W3GeSi5 (space group Fmm2) | GGA-PBEsol | a 4.555 Å | lattice parameter b 13.67 Å | cell length c 7.872 Å
CuAl2-type Zr2Fe, Al_{Fe} center, substituted fraction x = 1/8 | r²SCAN | a 6.321 Å | cell length c 5.692 Å | avg. dopant–NN distance (10 neighbors) 2.833 Å | relative change in volume per atom 2.083 %
GeSi2C2Sn (space group No. 156), N_{C} center (next to 1 Si), 12.5% N doping | GGA-PBE | a 3.521 Å | cell length c 8.815 Å | average nearest-neighbor distance at the doped site 1.809 Å | relative change in volume per atom -0.160 %
InGa5N6 (space group No. 156), O_{N} center (site 1 of 6), substituted fraction x = 1/18 | GGA-PBE | a 3.282 Å | cell length c 16.18 Å | avg. dopant–NN distance (4 neighbors) 2.076 Å | relative change in volume per atom 1.132 %
NbWS2Se2 (space group Cm) | PBE+D3(BJ) | a 12.31 Å | lattice parameter b 3.288 Å | cell length c 5.705 Å | density ρ 7.274 g/cm^3 | nearest-neighbor distance averaged over all atoms 2.469 Å | angle β between the conventional lattice vectors a and c 99.47 °
SnGe (space group No. 166) | GGA-PBE | a 4.383 Å | cell length c 21.80 Å | density ρ 5.257 g/cm^3 | nearest-neighbor distance averaged over all atoms 2.658 Å | closest contact distance among atoms other than hydrogen 2.632 Å
ZrTaS2Se2 (space group No. 6) | r2SCAN+D3(BJ) | a 6.048 Å | lattice parameter b 3.552 Å | cell length c 6.191 Å | density ρ 6.170 g/cm^3 | nearest-neighbor distance averaged over all atoms 2.528 Å | angle β between the conventional lattice vectors a and c 90.31 °
Na4Au2CSe (space group Amm2), Te substituting for Se, 1 in 4 | GGA-PBEsol | a 6.325 Å | lattice parameter b 8.722 Å | cell length c 6.197 Å | avg. dopant–NN distance (6 neighbors) 3.001 Å | relative change in volume per atom 6.144 %
HfNbGa4 (space group No. 47) | GGA-PBE | a 2.926 Å | lattice parameter b 4.071 Å | cell length c 8.745 Å
WMoO6 (space group No. 99), Nb_{Mo} center, substituted fraction x = 1/4 | GGA-PBE | a 5.344 Å | cell length c 4.102 Å | avg. dopant–NN distance (5 neighbors) 1.938 Å | relative change in volume per atom 1.029 %
MoVS4 (space group No. 187), As_{S} center (next to 3 V), 25% As doping | PBE+D3(BJ) | a 3.083 Å | cell length c 12.45 Å | avg. dopant–NN distance (3 neighbors) 2.651 Å | relative change in volume per atom 1.378 %
GeSb2Se2Te2 (space group No. 160) | rev-vdW-DF2 | a 4.161 Å | cell length c 39.88 Å | density ρ 6.075 g/cm^3 | nearest-neighbor distance averaged over all atoms 2.879 Å | average spacing between adjacent layers 13.29 Å
Fe2CoNi (space group I4/mmm) | GGA-PBE | a 3.652 Å | cell length c 6.814 Å | density ρ 8.381 g/cm^3 | nearest-neighbor distance averaged over all atoms 2.497 Å | shortest nearest-neighbor distance 2.497 Å
RuIrO4 (space group Cmmm), Sb substituting for Ir, 1 in 4 | r²SCAN | a 6.410 Å | lattice parameter b 6.381 Å | cell length c 3.151 Å | avg. dopant–NN distance (6 neighbors) 1.992 Å | relative change in volume per atom 1.407 %
TiSnS4 (space group P-3m1), As substituting for S (next to 3 Ti), 6.25% As | PBE+D3(BJ) | a 3.543 Å | cell length c 11.09 Å | avg. dopant–NN distance (3 neighbors) 2.591 Å | relative change in volume per atom -1.378 %
Ge5Si3 (space group P1) | GGA-PBEsol | a 3.957 Å | lattice parameter b 6.840 Å | cell length c 6.848 Å